Calculations on Ba₂Mg₃Ga [R3̄m] with DFT (r2SCAN) yield a mean atomic volume of 31.0 Å³/atom. Calculations on GaAl₂NP₂ [P3m1] (-0.5% biaxial strain in the (0001) plane) with r²SCANh yield a calculated direct gap E_g,dir of 0.981 eV. Calculations on Mo7Rh [P4/mmm] with hybrid DFT (HSE06) yield an average DOS within approximately ±0.2 eV of the Fermi level of 0.818 states/eV per atom. Calculations on ScZnCoGa [F4̄3m] with hybrid DFT (HSE06) yield an average DOS within approximately ±0.2 eV of the Fermi level of 0.566 states/eV per atom, a mean magnitude of the group velocity on the Fermi surface of 4.488 10⁵ m/s, a Voigt–Reuss–Hill shear modulus of 25.06 GPa, a Hill-averaged Young's modulus of 70.38 GPa, a second-order elastic constant C11 of 129.9 GPa and a second-order elastic constant C12 of 119.0 GPa.